DFT results

According to r2SCAN+rVV10, the reaction SiH2Cl2(g) → SiH2Cl* + Cl* (dissociative adsorption; the two halves go to facing atoms of two dimer rows) at whichever two nearby dimer atoms give the lowest path (bare Si and bare Si) on bare Si(001)-(2×1) surface, biaxial strain +3.0% (2.51 nm² cell) (remark: not checked against measurements; a bare dimer is flat rather than buckled in some state; on this stretched face a flat dimer may be lower) has a reaction energy ΔE, separated reactants → product of -2.29 eV and an energy of reaction from isolated reactants to product, at the best site identified of -2.47 eV.